CrMn3AgSe5 (space group #160)
functional: r²SCAN
largest atomic magnetic moment: 4.18 μ_B
magnetic polarization J: 0.00 T